DFT results

| crystal | space group | system | method | remark | result |
|---|---|---|---|---|---|
| ZrPd | P4/nmm, #129 | at the lattice parameters of NbPd | r²SCAN | doubtful | Fermi velocity averaged over the Fermi surface 3.647 10⁵ m/s |
| Na3Mn2BiO6 | C2, #5 | under biaxial strain of +2.25% in the (001) plane | r²SCAN | - | CBM effective mass 1.66 m₀ |